Calculated properties

MACE-MPA-0 (machine-learned potential) gives Ni2Te in Cmcm (remark: doubtful: it includes the strain energy of another functional's geometry) an enthalpy of formation of -0.13 eV per atom.

PBEsol predicts that BaPdAs in P-6m2 has an enthalpy of formation of -0.95 eV per atom.

r2SCAN predicts that AlCu5 in P2/m (remark: doubtful: it includes the strain energy of another functional's geometry) has an enthalpy of formation of -0.10 eV per atom.

PET-OMat-S (machine-learned potential) predicts that Al3NP2 in P3m1 has an enthalpy of formation of -0.61 eV per atom.

r2SCAN gives Zr8Cr in I4/mmm an enthalpy of formation of 0.19 eV per atom.

vdW-DF2 predicts that Pb2LaTaO6 in C2/m (remark: doubtful: it includes the strain energy of another functional's geometry) has an enthalpy of formation of -2.61 eV per atom.

r²SCAN+D3(BJ) gives TiReS4 in P-3m1 an enthalpy of formation of -0.92 eV per atom.

PBEsol predicts that InTeS in P21/c has an enthalpy of formation of -0.36 eV per atom.

PBEsol gives SbGa4NAs4 in R3m an enthalpy of formation of -0.12 eV per atom.

PBEsol gives LiGaGeO4 in I-4 an enthalpy of formation of -1.90 eV per atom.

vdW-DF-cx predicts that Hf3BN2 in Immm has an enthalpy of formation of -1.73 eV per atom.

SCAN predicts that CsTlCu2Cl4 in I222 (remark: doubtful: it includes the strain energy of another functional's geometry) has an enthalpy of formation of -1.13 eV per atom.

MS-PBEl gives NbCo in Pmma (remark: doubtful: it includes the strain energy of another functional's geometry) an enthalpy of formation of -0.06 eV per atom.

r²SCAN+D3(BJ) gives Au2HgSnS2Te2 in Fmm2 an enthalpy of formation of -0.12 eV per atom.

PET-MAD-S 1.6 (machine-learned potential) gives ordered ScTe0.75Se0.25 in Cmmm (Imma ordering, 42% unlike pairs) an enthalpy of formation of -1.43 eV per atom.

PBEsol gives LaRu2Si in Cmcm an enthalpy of formation of -0.55 eV per atom.

RPA@r²SCAN gives PdSe5 in C2/m (remark: doubtful: it includes the strain energy of another functional's geometry) an enthalpy of formation of -0.07 eV per atom.

HSE06 predicts that MnFe3Ni12 in P4/mmm (remark: doubtful: it includes the strain energy of another functional's geometry) has an enthalpy of formation of -0.24 eV per atom.

MACE-MPA-0 (machine-learned potential) gives ordered Sr0.5Ca0.5Cu2O3 in Pmm2 an enthalpy of formation of -1.48 eV per atom.

HSE06 predicts that LaMn12 in I4/mmm (remark: doubtful: it includes the strain energy of another functional's geometry) has an enthalpy of formation of 0.46 eV per atom.

SevenNet-l3i5 (machine-learned potential) predicts that OsAsP in P2/m has an enthalpy of formation of -0.34 eV per atom.

PBEsol predicts that Y2Cu4Bi5 in I4/mmm has an enthalpy of formation of -0.23 eV per atom.

PBEsol predicts that Ca2Cu2Zn in Immm has an enthalpy of formation of -0.17 eV per atom.

PET-OMat-S (machine-learned potential) predicts that AlGaSnBi2 in P4/nmm has an enthalpy of formation of 0.16 eV per atom.